When diffusion of the interstitial N along the coincidence interface of Si-terminated NiSi2(111) with Ti-terminated TiN(111) (lattices matched 7:12 by surface cells, in-plane rotation 10.9°, TiN lattice strained to fit by -2.8% and -2.8%) is calculated with DFT (PBEsol) (remark: the same calculation in r2SCAN missed its lab check; an idealized interface), the segregation energy from the same defect in bulk NiSi2 (negative if bound) is -2.21 eV.
We ran DFT (PBEsol) on diffusion of the interstitial N along the coincidence interface of Si-terminated NiSi2(111) with Ta-terminated WC-type TaN(0001) (lattices matched 7:12 by surface cells, in-plane rotation 10.9°, TaN lattice strained to fit by -1% and -1%) (remark: the same calculation in r2SCAN missed its lab check; an idealized interface) and found that its segregation energy from the same defect in bulk NiSi2 (negative if bound) is -2.31 eV.